rSCAN gives tetragonal VY2AsO8 in I-4m2, #119 an electron effective mass m* of 2.14 m_0.
HISS predicts that the (10-10) surface of Sc4PdCu2Ga in R-3m (4.0 Å film) has a workfunction of 3.27 eV.
LDA gives a (100)-oriented tetragonal Zr2Ge surface in P4/nmm, #129 (9.8 Å thick layer) a near-Fermi-level density of states (DOS, window half-width ≈ 0.2 eV) of 1.184 states/eV per atom.
GGA-PBEsol predicts that the (10-10) surface of Nb2PtAl3 in P63/mmc (9.0 Å film) has a γ_surf of 2.14 J/m^2.
r2SCAN+rVV10 gives HfGeSiN4 in Cm a theoretical largest spacing between adjacent energy levels near the Fermi level of 2.341 eV and a theoretical HOMO-LUMO gap of 2.341 eV.
SevenNet-0 (machine-learned potential) gives a (100)-oriented tetragonal Ni2SmB2C surface in I4/mmm, #139 (7.2 Å thick layer) a γ_surf of 1.54 J/m^2.
GGA-PBEsol predicts that a (11-20)-oriented hexagonal Ti4SbN2S surface in P-6m2, #187 (4.8 Å thick layer) has a workfunction of 3.86 eV.
r2SCAN+SOC gives a (110)-oriented monoclinic Ga2AgPd8 surface in C2/m, #12 (11.4 Å thick layer) (remark: doubtful: it includes the strain energy of another functional's geometry) a γ_surf of 1.59 J/m^2.